DFT results

[HSE] zinc-blende AlAs, Mn_i center (remark: a lower state may be missing; this method missed its lab check): highest thermodynamically stable charge state = 2 e, lower end of the stable charge-state range = 0.00 e
[r2SCAN with HSE06 band edges] cubic La2O3 (Ia-3), Ar_i center (remark: the carriers may be the host's own; a lower state may be missing; a charge may not be stable; the guest may have taken a host atom's site; a further charge may be stable): highest thermodynamically stable charge state = 2 e